{"compound": "Mg4NiRh", "space_group": "Cmmm", "system": "-2% biaxial strain in the (010) plane", "method": "HSE", "remark": "without LO-TO splitting", "highest-frequency Γ mode without LO–TO splitting [1/cm]": 327}
{"compound": "AlZn₂Mn₃", "space_group": "Cmmm", "method": "GGA-PBEsol", "remark": "without LO-TO splitting", "highest-frequency Γ mode without LO–TO splitting [1/cm]": 330}
{"compound": "Nb₂TaSiC₄", "space_group": "P3m1", "method": "PET-OMat-S (machine-learned potential)", "remark": "without LO-TO splitting", "highest-frequency Γ mode without LO–TO splitting [1/cm]": 700}
{"compound": "Li₂Au₄YLa₅", "space_group": "I4mm", "method": "r²SCAN", "remark": "without LO-TO splitting", "highest-frequency Γ mode without LO–TO splitting [1/cm]": 289}
{"compound": "Cd₂Ir₃Zr₂", "space_group": "R3̄m", "system": "[11̄00] axis strained by +2.4%, remaining dimensions unchanged", "method": "GGA-PBEsol", "remark": "without LO-TO splitting", "highest-frequency Γ mode without LO–TO splitting [1/cm]": 195}
{"compound": "PtSi2", "space_group": "Pnnm", "method": "HSE", "remark": "without LO-TO splitting", "highest-frequency Γ mode without LO–TO splitting [1/cm]": 458}
{"compound": "PtCu₂Ag", "space_group": "P6̄m2", "method": "r²SCAN", "remark": "without LO-TO splitting", "highest-frequency Γ mode without LO–TO splitting [1/cm]": 218}
{"compound": "H₄SnP₂F₂", "space_group": "C2/m", "method": "HSE06+D3(BJ)", "remark": "without LO-TO splitting", "highest-frequency Γ mode without LO–TO splitting [1/cm]": 2521}
{"compound": "hexagonal perovskite barium nickel trioxide", "system": "(0001) biaxial strain, ε = +3%", "method": "GGA-PBEsol", "remark": "without LO-TO splitting", "highest-frequency Γ mode without LO–TO splitting [1/cm]": 634}
{"compound": "Al₄In₃P₄As₃", "space_group": "R3m", "system": "4 GPa", "method": "GGA-PBEsol", "remark": "without LO-TO splitting", "highest-frequency Γ mode without LO–TO splitting [1/cm]": 467}
{"compound": "CuMoNbTi", "space_group": "F4̄3m", "system": "+1% biaxial strain in (001), no Poisson relaxation", "method": "HSE", "remark": "without LO-TO splitting", "highest-frequency Γ mode without LO–TO splitting [1/cm]": 232}
{"compound": "RuV₇", "space_group": "Im3̄m", "method": "MACE-MPA-0 (machine-learned potential)", "remark": "without LO-TO splitting", "highest-frequency Γ mode without LO–TO splitting [1/cm]": 268}
{"compound": "Zr4InAl", "space_group": "P-6m2", "method": "HSE12", "remark": "without LO-TO splitting", "highest-frequency Γ mode without LO–TO splitting [1/cm]": 283}
{"compound": "NbTaHfC₃", "space_group": "Imm2", "system": "-1.5% uniaxial strain parallel to [100]", "method": "r²SCAN", "remark": "without LO-TO splitting", "highest-frequency Γ mode without LO–TO splitting [1/cm]": 657}
{"compound": "HfTiSi2S8", "space_group": "I-4m2", "system": "-2.25% uniaxial strain along [100]", "method": "r²SCAN+D3(BJ)-ATM", "remark": "without LO-TO splitting", "highest-frequency Γ mode without LO–TO splitting [1/cm]": 620}
{"compound": "Nb2Pt3", "space_group": "Immm", "method": "HSE", "remark": "without LO-TO splitting", "highest-frequency Γ mode without LO–TO splitting [1/cm]": 224}
{"compound": "AlNaSe₂", "space_group": "C2", "method": "GGA-PBEsol", "remark": "without LO-TO splitting", "highest-frequency Γ mode without LO–TO splitting [1/cm]": 436}
{"compound": "Ge₃Sn₆C", "space_group": "R3m", "method": "GGA-PBEsol", "remark": "without LO-TO splitting", "highest-frequency Γ mode without LO–TO splitting [1/cm]": 517}
{"compound": "Cd₃ZnSSe₂Te", "space_group": "Cm", "system": "[010] axis strained by +3%, remaining dimensions unchanged", "method": "Stillinger-Weber (force field)", "remark": "without LO-TO splitting", "highest-frequency Γ mode without LO–TO splitting [1/cm]": 388}
{"compound": "ZnAl₂Se₄ (zinc aluminum selenide)", "space_group": "P4̄2m", "system": "-0.75% uniaxial strain parallel to [110]", "method": "r²SCAN", "remark": "without LO-TO splitting", "highest-frequency Γ mode without LO–TO splitting [1/cm]": 411}
{"compound": "CdZn3SeTe3", "space_group": "Amm2", "method": "Stillinger-Weber (force field)", "remark": "without LO-TO splitting", "highest-frequency Γ mode without LO–TO splitting [1/cm]": 297}
{"compound": "GaAlNP", "space_group": "P1", "system": "+0.75% uniaxial strain parallel to [100]", "method": "GGA-PBEsol", "remark": "without LO-TO splitting", "highest-frequency Γ mode without LO–TO splitting [1/cm]": 658}
{"compound": "Cu₂Sr₂SSeF₂", "space_group": "P4mm", "method": "GGA-PBEsol", "remark": "without LO-TO splitting", "highest-frequency Γ mode without LO–TO splitting [1/cm]": 314}
{"compound": "GaIn₂Y₂N₅", "space_group": "R3̄m", "system": "(101̄0) biaxial strain, ε = -1.5%", "method": "CHGNet 0.3.0 (machine-learned potential)", "remark": "without LO-TO splitting", "highest-frequency Γ mode without LO–TO splitting [1/cm]": 539}